First-principles data

Q: What does r²SCAN+rVV10 give for CsLiReBr6 [P-31c]?
A: The electrons per atom (filled shells, Cs 5p) is 6.0, the band centre from the valence band top (filled shells, Cs 5p) is -7.50 eV, the electrons per atom (filled shells, Re 5d) is 5.1, the band centre from the valence band top (filled shells, Re 5d) is -2.75 eV, the electrons per atom (filled shells, Br 4p) is 5.4 and the band centre from the valence band top (filled shells, Br 4p) is -2.15 eV.

Task: estimate the r²SCAN+U result for orthorhombic LuCuB₅O₁₀ [Ibam].
Answer: electrons per atom (filled shells, Lu 5d) 1.1, band centre from the valence band top (filled shells, Lu 5d) -3.78 eV, electrons per atom (filled shells, Lu 4f) 14, band centre from the valence band top (filled shells, Lu 4f) -2.02 eV, electrons per atom (filled shells, Cu 3d) 9.2 and band centre from the valence band top (filled shells, Cu 3d) -3.00 eV

Task: estimate the r²SCAN+U result for rhombohedral FeInF₆ (iron indium fluoride) [R3̄].
Answer: electrons per atom (filled shells, Fe 3d) 5.5, band centre from the valence band top (filled shells, Fe 3d) -5.06 eV, electrons per atom (filled shells, In 5s) 0.4, band centre from the valence band top (filled shells, In 5s) -4.91 eV, electrons per atom (filled shells, In 5p) 0.5 and band centre from the valence band top (filled shells, In 5p) -3.09 eV

Task: estimate the r²SCAN result for ilmenite NaSbO3 [R-3].
Answer: electrons per atom (filled shells, Sb 5s) 0.7, band centre from the valence band top (filled shells, Sb 5s) -7.13 eV, electrons per atom (filled shells, Sb 5p) 1.1, band centre from the valence band top (filled shells, Sb 5p) -3.70 eV, electrons per atom (filled shells, O 2p) 5.1 and band centre from the valence band top (filled shells, O 2p) -1.57 eV